Simulation summary

When Ba2InO4 (space group No. 139) is calculated with r2SCAN, the atomic volume is 17 Å3/atom.

When Sr2MgIn2 (space group No. 127) is calculated with r²SCAN+D3(BJ), the atomic volume is 33 Å3/atom.

We ran PBEsol on TaVPd10 (space group No. 12) and found that its atomic volume is 15 Å3/atom.

We ran GFN1-xTB (tight binding) on Zr2SeS (space group Imma) (remark: doubtful: it relaxed to a cell whose proportions differ from the given one's by over 8%) and found that its atomic volume is 21 Å3/atom.